DFT results

1. AgHgSI in No. 51, (001) biaxial strain, ε = +0.8%: SCAN calculated electronic band gap 1.61 eV
2. PdTa2O6 in No. 136: PET-OMat-S (machine-learned potential) Voigt–Reuss–Hill shear modulus 70.37 GPa, modulus of elasticity (Hill average) 187.7 GPa, elastic tensor component C11 243.6 GPa, elastic tensor component C12 162.6 GPa, elastic tensor component C13 143.3 GPa, elastic tensor component C33 316.1 GPa
3. CdSnO2 in No. 31, -0.75% [010] uniaxial strain: r²SCAN+rVV10 longest center-to-vertex distance in the Sn coordination polyhedron 2.166 angstrom, mean lateral strain ε_lat 0.110 %
4. rocksalt scandium monoselenide, (111) biaxial strain, ε = -4.5%: DFT (PBEsol) DOS near EF (about ±0.2 eV) 0.533 states/eV per atom, mean carrier speed at the Fermi energy 6.687 10⁵ m/s, ΔE vs. the undeformed cell 26.90 meV/atom, average in-plane normal stress (+ tensile, − compressive) -5.050 GPa
5. MgScAl6 in P4/mmm, -1% biaxial strain in the (001) plane: PET-OMAD-S (machine-learned potential) mean atomic volume 17.0 A^3/atom
6. TaZnAl2 in No. 139: DFT (r2SCAN) formation energy -0.22 eV atom⁻¹
7. Ba4SbI5 in No. 71: PET-OMAD-S (machine-learned potential) mean atomic volume 46.8 A^3/atom
8. Ta3Pt4Cu in No. 47: MACE-MPA-0 (machine-learned potential) mean atomic volume 15.8 A^3/atom
9. GeAsSe in No. 52, (001) biaxial strain, ε = +2.25%: r²SCAN+D3(BJ) longest center-to-vertex distance in the Ge coordination polyhedron 2.498 angstrom, strain component in the direction normal to (001) -2.357 %
10. ruthenium(VIII) oxide in No. 15, uniaxial strain ∥ [100]: +1.5%, transverse dimensions constant: rev-vdW-DF2 median energy of optical transitions 4.331 eV, ΔE vs. the undeformed cell -0.088 meV/atom, longitudinal stress in uniaxial tension (+) or compression (−) 0.332 GPa
11. LiMnSb in No. 129: DFT (r2SCAN) (remark: not the ground state) DOS near EF (about ±0.2 eV) 0.266 states/eV per atom, DOS spin polarization near EF -53.81 %, highest spin moment of any atom 4.563 Bohr magnetons
12. C18H8N4O2 in No. 12, under 1.5 GPa: SG4 (remark: doubtful) electron effective mass 1.44 m0
13. PtSbSe in No. 31: DFT-LDA formation energy -0.35 eV atom⁻¹
14. InBiSb2S3Te3 in No. 8, Cm-type order, 100% pairs of dissimilar atoms: r²SCAN+D3(BJ) formation energy -0.32 eV atom⁻¹
15. Cs2NaMnH6 in No. 164, (0001) biaxial strain, ε = +3%: MACE-MPA-0 (machine-learned potential) mean atomic volume 19.9 A^3/atom
16. RuPt3 in P4/nmm, at 2.5 GPa: DFT (PBEsol) mean atomic volume 14.5 A^3/atom
17. VBPO in No. 129: hybrid DFT (HSE06) magnetization M 0.63 Bohr magnetons per atom
18. Ni3Zn3Ga2 in No. 47: DFT (PBEsol) (remark: without LO-TO splitting) highest phonon wavenumber at q = 0 (without LO–TO splitting) 252 cm⁻¹
19. Ba3As2S8 in P-3m1, +1.5% biaxial strain in the (0001) plane: DFT (r2SCAN) strain component in the direction normal to (0001) -0.460 %
20. Ti4C2PSe in No. 187: DFT (r2SCAN) lattice constant a 3.227 angstrom, c-axis lattice parameter 11.53 angstrom, volumetric mass density 5.197 g/cm^3, average nearest-neighbor distance ⟨dNN⟩ 2.270 angstrom
21. Pb2CdBeS4 in P3m1: MVS electron effective mass 1.24 m0
22. HfPdNiAl in No. 216: DFT-LDA mean atomic volume 14.5 A^3/atom
23. Zr6C3N2 in No. 12: MACE-MPA-0 (machine-learned potential) Voigt–Reuss–Hill shear modulus 133.2 GPa, modulus of elasticity (Hill average) 327.0 GPa, Hill-averaged Poisson ratio 0.227, aggregate compressional wave velocity VP 7.546 km s⁻¹, transverse wave speed cT in a polycrystalline solid 4.483 km s⁻¹, Debye characteristic temperature from elastic data 614.3 K
24. MoRu6 in No. 12, (001) biaxial strain, ε = -1.6%: SevenNet-l3i5 (machine-learned potential) ΔE vs. the undeformed cell 8.497 meV/atom, average in-plane normal stress (+ tensile, − compressive) -6.122 GPa